{"compound": "cubic Li8Rh4Al3Ga", "space_group": "P-43m, cubic", "method": "WC", "remark": "doubtful: it includes the strain energy of another functional's geometry", "excess enthalpy over a mechanical mixture of F-43m Li2RhGa and F-43m Li2RhAl [meV atom⁻¹]": -0.786}
{"compound": "tetragonal GeS2", "space_group": "I-42d, tetragonal", "method": "HSE06", "theoretical maximum bandgap in the neighbourhood of the Fermi energy [eV]": 3.782, "theoretical electronic gap between occupied and empty levels [eV]": 3.782, "experiment": "GeS2 (phase not stated): band gap 3.4 eV"}
{"compound": "orthorhombic Rh2Ni3(001) surface", "space_group": "Immm, orthorhombic", "system": "d_slab = 12.8 Å", "method": "WC", "net spin moment [μB per atom]": 0.65}
{"compound": "monoclinic Ti5Mo5Ge3Si3", "space_group": "Cm, monoclinic", "system": "neutral antisite Mo on the Ti sublattice (Mo_Ti) (next to 3 Ge, 1 Mo and 2 Si), 32-atom simulation cell, with respect to the elemental phases", "method": "r²SCAN", "ΔEf [eV]": 1.33}
{"compound": "monoclinic FePt3Ga(100) surface", "space_group": "C2/c, monoclinic", "system": "d_slab = 8.7 Å", "method": "PBEsol", "electron work function [eV]": 5.13}
{"compound": "monoclinic Ba2Sc2Au2Te3Se3", "space_group": "Pm, monoclinic", "method": "r²SCAN", "atomic volume [Å³/atom]": 29.1}
{"compound": "rhombohedral Pd8AuSn6", "space_group": "R-3, rhombohedral", "method": "PET-OMat-S (machine-learned potential)", "elastic stiffness coefficient c44 [GPa]": 21.86, "ν (Hill average)": 0.444, "longitudinal wave speed cL in a polycrystal [km/s]": 3.418, "polycrystalline shear wave velocity [km/s]": 1.087, "Debye temperature ΘD from the average sound velocity [K]": 136.0}
{"compound": "orthorhombic BeGeN2(100) surface", "space_group": "Pna2_1, orthorhombic", "system": "d_slab = 5.1 Å", "method": "r²SCAN", "ionization potential [eV]": 5.76}
{"compound": "Ti2NbSb", "system": "(110) film, around 10 Å in thickness, indices relative to the ordered structure's axes", "method": "WC", "density of states within about 0.2 eV of the Fermi energy [states/eV per atom]": 0.965}
{"compound": "tetragonal Ag2HgBr4", "space_group": "I-42m, tetragonal", "method": "HSE06", "cell length a [Å]": 6.292, "c-axis length [Å]": 12.12}
{"compound": "tetragonal Pd5Zn2Al(100) surface", "space_group": "I4/mmm, tetragonal", "system": "d_slab = 10.0 Å", "method": "BEEF-vdW", "remark": "doubtful: it includes the strain energy of another functional's geometry", "E_surf [J/m^2]": 1.30}
{"compound": "K3RbNa2Ir2Br12", "space_group": "Cm", "method": "PET-MAD-S 1.6 (machine-learned potential)", "highest Gamma-point phonon wavenumber of the calculated cell [cm-1]": 226.3, "excess enthalpy over a mechanical mixture of P-3m1 Rb2NaIrBr6 and P-3m1 K2NaIrBr6 [meV atom⁻¹]": 0.031}
{"compound": "monoclinic Pt4Zn3Ga", "space_group": "C2/m, monoclinic", "system": "Al at the Ga position (Al_Ga), 1-in-4 replacement", "method": "r²SCAN", "cell length a [Å]": 5.687, "length of lattice vector b [Å]": 5.682, "c-axis length [Å]": 7.606, "avg. dopant–NN distance (12 neighbors) [Å]": 2.711, "relative change in volume per atom [%]": -0.156}
{"compound": "tetragonal Sc5Al3(110) surface", "space_group": "P4/mmm, tetragonal", "system": "d_slab = 6.6 Å", "method": "PBEsol", "density of states within about 0.2 eV of the Fermi energy [states/eV per atom]": 1.294}
{"compound": "orthorhombic Al7P6As", "space_group": "Imm2, orthorhombic", "system": "neutral P vacancy (V_P) (site 1 of 3), 28-site supercell", "method": "DSH", "theoretical electronic gap between occupied and empty levels [eV]": 0.000}
{"compound": "orthorhombic Zn2GaNO2", "space_group": "Cmc2_1, orthorhombic", "method": "PBEsol", "theoretical lowest direct band-gap energy E_dir [eV]": 1.086}
{"compound": "Ti2TaZn", "space_group": "P4/mmm", "method": "OFR2", "density of states within about 0.2 eV of the Fermi energy [states/eV per atom]": 1.344, "average vF [10⁵ m/s]": 2.743}
{"compound": "tetragonal CoCuSn4(101) surface", "space_group": "P4/mmm, tetragonal", "system": "d_slab = 14.4 Å", "method": "HSE12s", "theoretical Eg [eV]": 0.00}
{"compound": "rhombohedral Bi2Se3", "space_group": "R-3m, rhombohedral", "system": "Sb at the Se position (Sb_Se) (3-fold site), 1-in-21 replacement", "method": "r2SCAN+D4", "remark": "doubtful: it includes the strain energy of another functional's geometry", "ΔE_sub [eV]": 1.55}
{"compound": "tetragonal Co4PtAl5", "space_group": "P4/mmm, tetragonal", "method": "optB86b-vdW+SOC", "theoretical Eg [eV]": 0.00}
{"compound": "Ba2Ta15O32", "space_group": "R-3", "method": "MACE-MPA-0 (machine-learned potential)", "enthalpy of formation [eV/atom]": -2.92}
{"compound": "In13Bi3", "space_group": "Amm2", "method": "HISS", "density of states within about 0.4 eV of the Fermi energy [states/eV per atom]": 0.416}
{"compound": "hexagonal Sc2Co3Si(10-10) surface", "space_group": "P6_3/mmc, hexagonal", "system": "d_slab = 4.3 Å", "method": "PBEsol+DMFT", "maximum long-time d-shell magnetic moment in the paramagnetic phase [μ_B]": 0.720, "maximum equal-time d-shell moment [μ_B]": 1.488, "quasiparticle mass enhancement 1/Z": 1.791}
{"compound": "Sc2InAl2N5", "space_group": "Imm2", "system": "neutral In-on-Al antisite (site 1 of 2), 50-atom cell, from the pure elements", "method": "MACE-MPA-0 (machine-learned potential)", "ΔEf [eV]": 3.10}